r2SCAN predicts that AlFe2Y (Pmma) has an elastic shear modulus of 55 GPa and an E of 137 GPa.

r2SCAN gives antiperovskite Ti3InC (Pm-3m) an elastic shear modulus of 98 GPa and an E of 244 GPa.